{"formula": "fluorite cadmium fluoride", "sg": "Fm-3m, cubic", "case": "gap: G0W0, wavelength: 193, period: 100, width: 30, height: 150", "xc": "Meep, on r2SCAN with the gap of G0W0@r2SCAN", "WGP ER (λ = 193 nm) [dB]": 0.1, "193 nm transmittance as a wire-grid polarizer [%]": 97}
{"formula": "chalcopyrite magnesium silicon phosphide", "sg": "I-42d, tetragonal", "case": "gap: G0W0, wavelength: 193, period: 100, width: 30, height: 150", "xc": "Meep, on r2SCAN with the gap of G0W0@r2SCAN", "WGP ER (λ = 193 nm) [dB]": 26.1, "193 nm transmittance as a wire-grid polarizer [%]": 34}
{"formula": "FLa3N4Si", "sg": "Pnma, orthorhombic", "xc": "Meep, on r2SCAN with the gap of HSE06", "WGP ER (λ = 193 nm) [dB]": 38.3, "193 nm transmittance as a wire-grid polarizer [%]": 25}
{"formula": "SbSe6Te2", "sg": "C2/m, monoclinic", "xc": "Meep, on r2SCAN+rVV10", "WGP ER (λ = 193 nm) [dB]": 7.3, "193 nm transmittance as a wire-grid polarizer [%]": 26}